Simulation summary

Ga₃Sr₃Ge₂SbO₁₄ (space group P321)
functional: G0W0+BSE
BSE refractive index at 589 nm: 1.853

LiGeNO (space group Pmmn)
functional: G0W0+BSE
BSE refractive index at 589 nm: 2.194

ordered Mg₀.₅Zn₀.₅O (space group P4/nmm), -3% biaxial strain in the (001) plane
functional: HSE06+BSE
BSE refractive index at 589 nm: 1.970

BeTe (space group P-3m1)
functional: HSE06+BSE
BSE refractive index at 589 nm: 2.858
measured: BeTe (F-43m): refractive index 2.65 (at 589 nm)